Calculated properties

SOGGA11 run on ScIn2Al3N6 in Cm, Cd-for-Al substitution (Cd_Al) (site 2 of 3), 1-in-9 replacement (remark: doubtful: it includes the strain energy of another functional's geometry) finished: substitution energy = 5.96 eV
MACE-MPA-0 (machine-learned potential) run on MgCd4Zn2Te7 in Imm2, Hg-for-Zn substitution (Hg_Zn) (site 1 of 2), 1-in-4 replacement finished: substitution energy = 0.56 eV
DFT-HSE06 run on Hf2CSe in R3m, Zr-for-Hf substitution (Zr_Hf) (site 1 of 2), 1-in-14 replacement (remark: doubtful: it includes the strain energy of another functional's geometry) finished: substitution energy = -0.24 eV
MACE-MPA-0 (machine-learned potential) run on Cr2InTe4 in I41/amd, Sn substituting for Cr, 1 in 8 finished: substitution energy = 0.17 eV
DFT-PBEsol run on SrYCuS3 in Cmcm, As substituting for S (5-fold site), 1 in 18 finished: substitution energy = 2.77 eV
MACE-MPA-0 (machine-learned potential) run on SrCaPb2Te4 in P2/m, Al-for-Pb substitution (Al_Pb) (site 1 of 2), 1-in-8 replacement finished: substitution energy = 1.11 eV
SevenNet-l3i5 (machine-learned potential) run on Y3BiO3 in P-1, P-for-O substitution (P_O) (site 3 of 3), 1-in-12 replacement finished: substitution energy = 3.29 eV
DFT-HSE06 run on La2Ni2Ga in P4/mbm, Co-for-Ni substitution (Co_Ni), 1-in-12 replacement finished: substitution energy = 1.38 eV
SevenNet-l3i5 (machine-learned potential) run on MgLaCuZn in F-43m, Au substituting for Mg, 1 in 8 finished: substitution energy = -0.45 eV
SOGGA run on cubic indium arsenide in F-43m, Hg-for-In substitution (Hg_In), 1-in-16 replacement (remark: doubtful: it includes the strain energy of another functional's geometry) finished: substitution energy = 0.98 eV
DFT (LDA) run on NbIr in Pmma, Cu-for-Nb substitution (Cu_Nb) (site 2 of 2), 1-in-12 replacement (remark: doubtful: it includes the strain energy of another functional's geometry) finished: substitution energy = 1.20 eV
DFT (LDA) run on niobium monoxide in Pm-3m, Ba-for-Nb substitution (Ba_Nb), 1-in-12 replacement (remark: doubtful: it includes the strain energy of another functional's geometry) finished: substitution energy = 3.75 eV
DFT-r2SCAN run on hexagonal Ni3In, Pb-for-In substitution (Pb_In), 1-in-6 replacement finished: substitution energy = 0.89 eV
DFT-r2SCAN run on triclinic bismuth tantalate, Zr-for-Bi substitution (Zr_Bi) (site 2 of 2), 1-in-4 replacement finished: substitution energy = -4.23 eV
OFR2 run on Mg3Rh3Ge in R-3m, In-for-Mg substitution (In_Mg), 1-in-12 replacement (remark: doubtful: it includes the strain energy of another functional's geometry) finished: substitution energy = 0.23 eV
DFT-PBEsol run on CuCr2Te4 in I41/amd, Fe-for-Cu substitution (Fe_Cu), 1-in-4 replacement finished: substitution energy = 1.09 eV
DFT (LDA) run on TaTe4 in C2/c, Re substituting for Ta, 1 in 6 (remark: doubtful: it includes the strain energy of another functional's geometry) finished: substitution energy = 2.10 eV
r2SCAN+rVV10 run on L12 titanium trialuminide, Co-for-Ti substitution (Co_Ti), 1-in-8 replacement finished: substitution energy = 1.58 eV
DFT (LDA) run on Cd3In2GeO8 in P1, Ga-for-Cd substitution (Ga_Cd) (site 1 of 3), 1-in-6 replacement (remark: doubtful: it includes the strain energy of another functional's geometry) finished: substitution energy = -2.12 eV
DFT-HSE06 run on ScInAl2N4 in Pmm2, Zn-for-Al substitution (Zn_Al) (site 1 of 2), 1-in-8 replacement (remark: doubtful: it includes the strain energy of another functional's geometry) finished: substitution energy = 4.39 eV
DFT-HSE06 run on Ga6AsSb5 in R3, Pb-for-Ga substitution (Pb_Ga) (site 4 of 4), 1-in-12 replacement (remark: doubtful: it includes the strain energy of another functional's geometry) finished: substitution energy = 1.53 eV
DFT-HSE06 run on SrBiNO5 in P1, Sb-for-Bi substitution (Sb_Bi), 1-in-4 replacement finished: substitution energy = -0.46 eV
rVV10 run on BiN9 in P-1, C-for-N substitution (C_N) (site 1 of 9), 1-in-36 replacement finished: substitution energy = 2.11 eV
r2SCAN-L run on D03 Fe3Ge, Sb-for-Fe substitution (Sb_Fe) (next to 8 Fe), 1-in-24 replacement (remark: doubtful: it includes the strain energy of another functional's geometry) finished: substitution energy = 2.89 eV
MACE-MPA-0 (machine-learned potential) run on Ba2TiSnO6 in Amm2, La-for-Ba substitution (La_Ba), 1-in-6 replacement finished: substitution energy = -1.76 eV
PET-OMat-S (machine-learned potential) run on CrIrGa2 in Fm-3m, Co-for-Ir substitution (Co_Ir), 1-in-8 replacement finished: substitution energy = 0.59 eV
DFT-HSE06 run on scandium iodide, Ti-for-Sc substitution (Ti_Sc) in a sheet, 1-in-8 replacement finished: substitution energy = 1.69 eV
r2SCAN+rVV10 run on In2Bi2Te5 in P-3m1, Zn-for-In substitution (Zn_In), 1-in-8 replacement (remark: doubtful: it includes the strain energy of another functional's geometry) finished: substitution energy = 0.10 eV
DFT-PBEsol run on Ca3MoO6 in R-3, Ta-for-Mo substitution (Ta_Mo) (site 2 of 2), 1-in-4 replacement finished: substitution energy = -1.04 eV
r2SCAN+rVV10 run on Ta2NbWS8 in P3m1, Sc-for-Ta substitution (Sc_Ta) (site 2 of 2), 1-in-6 replacement (remark: doubtful: it includes the strain energy of another functional's geometry) finished: substitution energy = -0.39 eV
SevenNet-0 (machine-learned potential) run on silver thiophosphate in Pmn21, vanadium-for-P substitution, 1-in-4 replacement finished: substitution energy = -1.52 eV
r2SCAN+rVV10 run on In3Ga3SSe5, Ge substituting for Ga (next to 1 In, 2 S and 1 Se) in a sheet, 1 in 9 (remark: doubtful: it includes the strain energy of another functional's geometry) finished: substitution energy = 1.74 eV